Computed values

RPBE//rev-vdW-DF2 predicts that the reaction Ti(N(CH3)2)2(Cp)* → Ti(N(CH3)2)(Cp)* + N(CH3)2* on Si-terminated C54-TiSi2(111) has an ETS − EIS, with the adsorbed reactant as initial state of 0.15 eV.
r²SCAN+rVV10//rev-vdW-DF2 gives the dissociation of adsorbed HCO into adsorbed CH and O on O-precovered Ir(111) (7.8 O atoms per nm²) (supercell area of 1.03 nm²) (remark: the same calculation in rev-vdW-DF2 missed its lab check on clean surfaces' barriers) an ETS − EIS, with the adsorbed reactant as initial state of 1.95 eV, a reverse barrier referenced to the products adsorbed separately of 1.17 eV and a transition-state destabilization relative to the clean surface, both energies referenced to the gas (positive = less stable) of 1.33 eV.
r²SCAN+rVV10//rev-vdW-DF2 gives the elementary step SiBr2(CH3)2* + * → SiBr(CH3)2* + Br* on W(110) (remark: the same calculation in rev-vdW-DF2 missed its lab check; the barrier may be too low, as DFT didn't follow the whole path) an ETS − EIS, with the adsorbed reactant as initial state of 0.29 eV and a transition-state energy relative to the gas-phase reactant of -0.76 eV.
r²SCAN+rVV10//rev-vdW-DF2 predicts that the CH2CNCH2* → CH2CN* + CH2* reaction on silicon-terminated IrSi(011) (axes b < a < c) (remark: the same calculation in rev-vdW-DF2 missed its lab check) has an ETS − EIS, with the adsorbed reactant as initial state of 0.89 eV.